* Zr2NiRuBi2 [I-42d], at T = 600 K: DFT (r2SCAN) frequency below which heat is carried (50%) 56 cm-1, frequency below which heat is carried (90%) 103 cm-1
* SnGe2As3 [C2/m], at T = 300 K: r2SCAN+rVV10 frequency below which heat is carried (50%) 44 cm-1, frequency below which heat is carried (90%) 95 cm-1
* MnBO3 [C2/c], at T = 600 K: r2SCAN+U frequency below which heat is carried (50%) 137 cm-1, frequency below which heat is carried (90%) 303 cm-1
* MgCN2 [P63/mmc], at 600 K: DFT (r2SCAN) frequency below which heat is carried (50%) 171 cm-1, frequency below which heat is carried (90%) 284 cm-1